First-principles data

crystal & symmetry & case & functional & remark & result \\
\hline
4H-silicon carbide & P6₃mc & Ir at an interstitial site, 4H polytype, charge +2, spin 1/2, about Cs symmetry, nucleus: Si with 4 C at 1.76 to 2.04 Å and 1 Ir at 2.18 Å, 2.18 Å from the atom with the most spin & DD-PBE0 on HSE06 geometries & this charge is never the stable one; sensitive to the k-mesh; the isotropic part lacks core polarization & ²⁹Si a_iso -5.35 MHz; anisotropic part b of the silicon-29 hyperfine interaction (where A∥ = a + 2b) -6.83 MHz \\
bixbyite indium(III) oxide & Ia3̄ & N at an interstitial site, charge state +3 & DFT-PBEsol & rough, as an atom is too loosely held to be harmonic & N self-force constant along the softest principal axis 8.8 eV/Å²; N self-force constant in the principal direction of intermediate stiffness 46.3 eV/Å²; maximum principal value of the onsite force-constant tensor Φii of the nitrogen atom 47.8 eV/Å² \\
amorphous oxide with a metal composition of In:Ga:Zn = 1:1:2 & - & In atom (neighbours O at 2.09, 2.16, 2.16, 2.31 and 2.57 Å; nearest metal Ga at 3.18 Å; 2.05 Å from the defect) with the most spin in its sphere at an O vacancy with one H 3.6 Å away (charge 0; as H on metal; the missing O was bonded to 1 In, 1 Ga and 2 Zn; the metals nearest to the vacant site are In at 2.0 Å, In at 2.0 Å, Zn at 2.1 Å, Ga at 2.6 Å and Zn at 3.3 Å) & LAK on r2SCAN geometries & a learned potential made the glass; it may ionize in a larger cell; this form is never the stable one in HSE06 & Ns↑ − Ns↓ in the atom's PAW sphere 0.069 electrons; p-electron spin moment of the atom within its PAW sphere 0.044 electrons; local d spin magnetization in the PAW sphere 0.009 electrons \\
amorphous oxide with a metal composition of In:Ga:Zn = 2:3:1 & - & O atom (bonded to 1 In, 1 Ga and 1 Zn; 3.18 Å from the defect) at interstitial H (charge -1; as a hydroxyl; nearest metals Ga at 2.3 Å, Ga at 2.3 Å, Ga at 2.7 Å, In at 2.8 Å and In at 2.9 Å) & DFT-r2SCAN & not checked against measurements; a learned potential made the glass; metals trap two of the electrons, and in HSE06 such forms are almost never as stable as charge +1; without the cell's charged background, about 0.2 eV higher per unit of positive charge; with the core hole its sign may differ & initial-state ΔBE(O 1s) vs. the O mean in the defect-free film 0.24 eV; initial-state O 1s core-level binding energy shift relative to the same atom in the defect-free structure 0.02 eV \\
In at the Σ9 (111)/(-1-15)[1-10] asymmetric tilt grain boundary in fcc Cu & - & one solute atom per 1.00 nm² & RPBE & the same calculation in r2SCAN missed its lab check & ΔE_seg for the most stable segregation site, bulk Cu substitutional reference (negative = attractive) -0.55 eV \\
hydroxylated (101) face of α-cristobalite (SiO₂) bearing 4.9 Q³ silanols per nm² & - & etch step (*O)SiF2(CH3) + H2O(g) → *OH + SiF2(CH3)(OH)(g) (H2O breaking the last Si-O back bond), A_cell = 1.63 nm² & r2SCAN+rVV10 & - & product O-H bond length (new bond) 0.97 angstrom \\
amorphous oxide with a metal composition of In:Ga:Zn = 3:1:1 & - & Zn atom (bonded to 4 O; 3.75 Å from the defect) at interstitial H (charge -1; as a hydroxyl; nearest metals In at 2.3 Å, Zn at 2.3 Å, Zn at 2.6 Å, In at 2.7 Å and In at 2.8 Å) & LAK on r2SCAN geometries & such values missed their lab check; a learned potential made the glass; it may ionize in a larger cell; metals trap two of the electrons, and in HSE06 such forms are almost never as stable as charge +1 & ⁶⁷Zn NQCC (C_Q) -18.1 MHz \\
ordered Hf₀.₅Zr₀.₅O₂ & Pc & C-for-O substitution next to a N-for-O substitution, polar orthorhombic phase, Hf/Zr in alternating (001) planes, q = -1, on a 4-fold and a 3-fold O site, C1 symmetry & DFT-r2SCAN & - & d(N–C) at the defect 1.514 angstrom; net spin magnetic moment 0 μB \\
germanium solute at the Σ9 (221)[11̄0] coincidence-site-lattice symmetric tilt boundary in bcc molybdenum & - & 0.89 nm² per solute atom & DFT-r2SCAN & only its sign was checked against measurements & change in ideal work of separation per segregant atom, Rice-Wang thermodynamic model, segregant at its most favourable site on either fracture surface (negative if embrittling) -0.84 eV; ΔW_sep (solute at its lowest-energy fracture-surface site) -0.15 J m⁻² \\
homogeneous gas-phase abstraction Al(CH₃CH(CH₃)O)(CH₃)₂ + H ⟶ Al(CH₃CH(CH₂)O)(CH₃)₂ + H₂ & - & - & ωB97X-D3(BJ) & - & activation entropy at 298 K and 1 bar relative to the separated reactants on the doublet surface -117.5 J/(mol K); zero-point energy of the doublet transition state relative to the separated reactants -2.6 kJ/mol \\
amorphous InGaZnO4 (cooled at 3 K/ps) & - & O atom (bonded to 1 In, 1 Ga and 1 Zn; 3.19 Å from the defect) at an O vacancy with one H 2.9 Å away (charge -1; as H on metal; the missing O was bonded to 3 In; the metals nearest to the vacant site are In at 1.9 Å, In at 1.9 Å, In at 2.0 Å, Zn at 2.9 Å and Ga at 3.5 Å) & HSE06 on r2SCAN geometries & such values missed their lab check; a learned potential made the glass; metals trap two of the electrons, and in HSE06 such forms are almost never as stable as charge +1; includes a lasting rearrangement of the glass & ¹⁷O quadrupolar coupling constant C_Q 4.72 MHz \\
near-interface As dangling bond in Al₂O₃/In₀.₅Ga₀.₅As(110) with two As-Ga back bonds and one As-In back bond & - & 1.1 Å into the In0.5Ga0.5As from interface 2, the lower (110) face of In0.5Ga0.5As against Al2O3, total charge 0, reaction: As-H + H2O → As-OH + H2 & DFT-HSE06 & one path at one site in one model; an end point may not be fully relaxed; the path dips below its start; not checked against measurements & energy of the final state relative to the initial state 0.92 eV \\
α-AlF₃(112̄0) & - & ligand transfer F* + Sn(acac)2 → acac* + SnF(acac), which hands acac to a top Al atom (originally bonded to 5 F), 1.39 nm² slab cell & rev-vdW-DF2//r2SCAN+rVV10 & not checked against measurements & ΔE of the deepest bound state found vs. the separated reactants -3.54 eV; ΔE (most strongly bound state found → separated products) 1.97 eV \\
amorphous HfO2 on amorphous InGa3Zn2O8 & - & O atom (bonded to 2 Ga at 1.81 to 1.88 Å and 1 Zn at 1.93 Å; 3.2 Å from the defect's centre; 5.6 Å into the amorphous InGa3Zn2O8 from the other interface) at an O vacancy with added N (charge -1; 6.2 Å into the amorphous InGa3Zn2O8 from the interface) in a stack & r2SCAN ΔSCF on HSE06 geometries & atoms' shifts narrowly missed their lab check; one small model of the interface; includes a wider rearrangement of the stack & defect-induced shift in the O 1s binding energy of the same atom -0.35 eV \\
Co at the symmetric Σ9 (114)[11̄0] tilt GB in Rh (fcc) & - & replacing Rh, 0.82 solute atoms per nm² & r2SCAN + Landauer transport & this method missed its lab check on pure metals' clean boundaries; what a magnetic solute adds depends strongly on the functional; may not be converged & excess specific resistance relative to the clean boundary 0.021 fΩ m²; RA 0.430 fΩ m²; mean probability of electron backscattering at the interface 50.5 %; ballistic Landauer conductance per unit area 1.175 ×10¹⁵ S/m² \\
cubic boron nitride & - & C-for-B substitution, spin magnetic moments of 1 and 0 μB in charge states 0 and -1, respectively & HISS & one charge is never the lowest (negative U); this method missed its lab check & (0/-) level relative to the valence band maximum 5.51 eV; (0/-) level's depth below the conduction band minimum 1.14 eV \\
Hf₀.₅Zr₀.₅O₂ in the antipolar Pbca structure, dual-substituted on the cation sublattice with 6.25% Sc and 3.12% W & - & 0 GPa, Zr₁₅Hf₁₄Sc₂WO₆₄ quasirandom supercell, single configuration & DFT-r2SCAN & not checked against measurements & energy relative to the polar o-phase (Pca2_1) -9.8 meV per formula unit \\
bare GaAs(110) surface & - & N atom (in N2, which has no bond to the surface; bonded to N; one of 2 alike) of reacted N2O (split into N2 (with no bond to the surface) and O (on Ga)), adsorption density 0.74 nm⁻² & r2SCAN ΔSCF on r2SCAN+rVV10 geometries & not checked against measurements; other products may be lower & ΔBE_initial(N 1s) vs N bonded to N in gas-phase N₂O 0.77 eV \\
Sn at the Σ5 (310)[001] symmetric tilt grain boundary in bcc W & - & substituting for W, 3.15 solute atoms per nm² & LAK + Landauer transport & the same calculation in r2SCAN missed its lab check on pure metals' clean boundaries; may not be converged & excess specific resistance relative to the clean boundary 0.8 fΩ m²; RA 2.08 fΩ m²; mean probability of electron backscattering at the interface 61.5 %; ballistic Landauer conductance per unit area 0.2950 ×10¹⁵ S/m² \\
monoclinic HfO2 & P21/c & interstitial N, with the pure elements as reservoirs & DFT-HSE06 & a lower state may be missing; not checked against measurements & formation energy in the +2 charge state with the Fermi level at the valence band maximum 0.37 eV \\
wurtzite beryllia & - & B-for-Be substitution next to a Be-site vacancy, charge -1, Cs symmetry, local vibrational mode: the only one, mainly a stretch of O-B & DFT-r2SCAN & its lab check passed, but had no case like this; may lie within the host's longitudinal optical band & change in harmonic wavenumber when the defect's boron-11 atom is replaced by boron-10 30.1 cm-1; harmonic wavenumber shift Δν for ¹⁸O-for-¹⁶O substitution at one oxygen atom 1.42 Å from the defect's boron -10.1 cm-1 \\
cubic ordered Ga₀.₂₅Al₀.₇₅P & P4̄3m & F at an interstitial site, ordered phase of the alloy & DD-RSH-CAM & a lower state may be missing; this method missed its lab check & (+/-) level relative to the valence band maximum 0.65 eV; (+/-) level's depth below the conduction band minimum 1.81 eV \\
(0001) face of ruthenium with 25% of its hcp hollows filled by oxygen in a 2×2 superstructure & - & F atom (bonded to Ti; one of 2 alike) of intact adsorbed TiF4, adsorption density 0.99 nm⁻² & PBEsol ΔSCF on r2SCAN+rVV10 geometries & its lab check passed, but had no case like this; a bond of the surface opens & BE(F 1s) relative to the Fermi edge with single-line experimental calibration 683.53 eV \\
SiH₂Cl₂* → SiHCl₂* + H* over RuSi(110) in the CsCl structure type, Ru/Si-terminated, carrying 16.5 Ru/nm² & - & slab cell with a surface area of 0.97 nm² & harmonic transition-state theory on rev-vdW-DF2 & this method missed its lab check on clean surfaces' barriers; the surface itself rearranges; the program warned about an electronic state; an adsorbed state may be short-lived; no saddle was found on the path; further bonds break past the saddle & log10 kb (s⁻¹ per site, unit coverages) at 300 °C -6.0 \\